monoclinic HfTiSe₂Te₂ (P2/m) (uniaxial [010] strain of -2%) was studied in rVV10, where its maximum distance from Hf to its first-shell neighbors equals 2.899 Å and its mean lateral strain ε_lat equals 0.655 %.